Calculated properties

According to GGA-PBE, cubic RbCdCl3 [Pm-3m] (with the lattice vectors of CsCdCl3) has a mean nearest-neighbour distance of 2.878 angstrom and an average of the 12 shortest interatomic distances from the Rb site of 3.758 angstrom.
According to GGA-PBEsol, monoclinic NiAg3In8 [C2] (+1% strain along [001], no Poisson relaxation) has a mean nearest-neighbour distance of 2.790 angstrom, a shortest center-to-vertex distance in the In coordination polyhedron of 2.742 angstrom and a longest In bond length in the first coordination shell of 3.795 angstrom.
At the DFT-LDA level, tetragonal CoNiC2 [P4/mmm] (with the lattice vectors of CoNiB2) shows a mean nearest-neighbour distance of 2.116 angstrom and an average of the 14 shortest interatomic distances from the C site of 2.272 angstrom.
At the GGA-PBE level, a sheet of Sn2SiS6 shows a mean nearest-neighbour distance of 2.409 angstrom, a thickness excluding van der Waals radii of 2.842 angstrom, a cell parameter a of 6.184 angstrom and an average of the 6 shortest interatomic distances from the Si site of 2.360 angstrom.